Computed values

| formula | symmetry | functional | calculated band gap E$_g$ [eV] |
|---|---|---|---|
| Ga$_2$SSe$_2$ | Cm, #8 | PBEsol | 0.50 |